Simulation summary

When interstitial H near the interfaces of Hf$_{0.5}$Zr$_{0.5}$O$_{2}$ over SiO$_{2}$ on Si(001) (0.3 Å into the amorphous SiO2 from interface 4, the lower (001) face of Si against SiO2, bonded to 1 O at charge +1, bonded to 1 Si at charge -1) is calculated with r2SCAN (remark: one site in one model; its depth differs with its charge; the same calculation in HSE06 missed its lab check), the effective correlation energy U_eff at charge state 0 is -1.15 eV.
When a C atom (in C4F5; bonded to 2 F and 2 C) of reacted hexafluorobutadiene (split into C5H3F5 (with CH3 from the slab, with no bond to the surface) and F (on Si)) on amorphous SiO$_{2}$ with 4.1 Si-CH$_{3}$ groups/nm² (adsorbed at a surface density of 0.69 × 10¹⁴ per cm²) is calculated with HSE06 ΔSCF on r2SCAN+rVV10 geometries (remark: its lab check passed, but had no case like this; one small patch, and a learned potential made the glass; other products may be lower), the binding energy E$_{b}$ of the carbon 1s level with respect to the vacuum level of the surface without adsorbates (calibrated to one measured line) is 295.71 eV.
When Gd-doped layered hexagonal GaN (16.7% of cation sites, layers held flat) (epitaxially strained to the (0001) plane of the wurtzite phase at -3% biaxial strain, single Ga$_{40}$Gd$_{8}$N$_{48}$ SQS) is calculated with r2SCAN+rVV10 (remark: not checked against measurements), the energy relative to the wurtzite film is 540.7 meV per formula unit.
When the surface reaction CH$_{2}$NH$_{2}$_ads → CHNH$_{2}$_ads + H_ads on IrAl(110), Al/Ir termination is calculated with optB88-vdW//rev-vdW-DF2 (remark: the same calculation in rev-vdW-DF2 missed its lab check), the activation energy from the adsorbed reactant is 0.68 eV.
We ran r2SCAN on alumina (space group R$\bar{3}$c) (α-Al2O3 structure type, compressed along [0001] under uniaxial stress conditions) and found that its E$_{strain}$ at 12% compressive strain is 188.8 meV/atom, its E$_{strain}$ at 14% compressive strain is 259.7 meV/atom, its E$_{strain}$ at 16% compressive strain is 342.8 meV/atom, its E$_{strain}$ at 18% compressive strain is 438.6 meV/atom, its E$_{strain}$ at 20% compressive strain is 547.7 meV/atom and its E$_{strain}$ at 22% compressive strain is 670.6 meV/atom.
When half-Heusler MgNiSb is calculated with HSE06 (remark: not checked against measurements), the combined area of the spin-up and spin-down Fermi surfaces is 29.3 Å⁻², the mean Fermi velocity v$_{F}$ is 9.27 ×10⁵ m/s and the DOS at E$_{F}$ is 0.377 states/(eV atom).
We ran transition-state theory on HSE06-D3(BJ)//r2SCAN+rVV10 on the reaction SnH4(g) → SnH3* + H* (dissociative adsorption) at neighbouring atoms of two dimers in one row (bare Ge and bare Ge) on 2×1 reconstruction of the clean Si(001) surface (surface supercell of 2.36 nm²) (remark: r2SCAN+rVV10 missed its lab check on barriers; a barrierless path may exist; a state with two lone dangling bonds may have a lower, spin-polarized form) and found that its base-10 logarithm of the per-site rate (s⁻¹, per free site) of barrier crossing from the gas at 1 Torr and 800 °C is 4.2, its base-10 logarithm of the per-site rate (s⁻¹, per free site) of barrier crossing from the gas at 1 Torr and 1000 °C is 4.0, its log₁₀ of the first-order rate constant for reaction from the adsorbed state, in s⁻¹, at 400 °C is 10.1, its log₁₀ of the first-order rate constant for reaction from the adsorbed state, in s⁻¹, at 600 °C is 10.5, its log₁₀ of the first-order rate constant for reaction from the adsorbed state, in s⁻¹, at 800 °C is 10.8 and its log₁₀ of the first-order rate constant for reaction from the adsorbed state, in s⁻¹, at 1000 °C is 10.9.
When the aqueous cleavage of the Si-Si bond of Si(SiH3)F2-SiH3 (a cluster model of silicon) by two HF (3 further explicit waters, etchant at 1 mol/L, its parts already together, associative path) is calculated with PBE0-D3(BJ)/SMD//B3LYP-D4 (remark: this method missed its lab check), the maximum Gibbs energy rise from the reactants or any minimum to a later transition state at 25 °C is 92.9 kJ/mol and the log10 of the pseudo-first-order Eyring rate constant per bond in s⁻¹ at 25 °C and 1 mol/L preassociated etchant is -3.5.